DFT results

Ru3GaC (Pm-3m), on the lattice of Co3GaC by DFT (PBEsol) -> density of electronic states g(E) within roughly 0.2 eV on either side of the Fermi level 0.731 states/eV per atom, VRH shear modulus G 281.1 GPa, VRH-averaged elastic modulus E 744.2 GPa, elastic tensor component C$_{11}$ 1280 GPa, elastic tensor component C$_{12}$ 416.0 GPa, elastic tensor component C$_{44}$ 209.4 GPa
Ru2NiCuAl6 (Amm2) by r2SCAN meta-GGA -> volume 13.3 Å³/atom
BaInZn (P-6m2, no. 187) by PET-OMAD-S (machine-learned potential) -> bulk elastic modulus 30 GPa
iridium tetrafluoride (Fdd2, no. 43), +1% (100) biaxial strain by DFT (PBEsol) -> density of electronic states g(E) within roughly 0.2 eV on either side of the Fermi level 0.702 states/eV per atom, near-E$_F$ spin polarization -89.98 %, max. atomic spin moment m$_s$ 0.657 Bohr magnetons, energy difference ΔE with respect to the unstrained lattice 0.045 meV per atom, mean in-plane stress σ$_∥$ (positive = tensile) 0.498 GPa